Simulation summary

[DD-PBE0 on HSE06 geometries] m-hafnia, complex of a copper interstitial and a zirconium atom occupying a hafnium lattice site (Cuᵢ–Zr(Hf)), charge 0, spin 1/2, about C1 symmetry, nucleus: Hf with 7 O at 2.07 to 2.27 Å and 1 Cu at 2.72 Å, 3.39 Å from the atom with the most spin (remark: this charge is never the stable one): spin density integrated over the atom's Voronoi cell = 0.079 electrons